LDA on r2SCAN+rVV10 geometries run on free-standing HfO2 slab (parent phase: monoclinic P21/c, orientation: (-111), cation layers: 6), bare, doped with 2 Nd for Hf and 1 O vacancy per 44 Å² cell, dopants in the second cation layer (remark: the same calculation in r2SCAN+rVV10 missed its lab check; includes a move of the O vacancy to the surface) finished: neodymium segregation energy relative to the mid-slab position, negative values favorable = -0.536 eV per Nd
r2SCAN+rVV10 run on freestanding (101)-oriented tetragonal ZrO2 (P42/nmc) thin film with a thickness of 6 cation layers, indexed on a 3.6 × 3.6 × 5.2 Å cell, bare, doped with 2 Nd for Zr and 1 O vacancy per 45 Å² cell, dopants in the outermost cation layer (remark: this method missed its lab check; the doped film is only metastable with the dopants in the middle; includes a rearrangement of a face with the dopants in the middle) finished: neodymium segregation energy relative to the mid-slab position, negative values favorable = -0.854 eV per Nd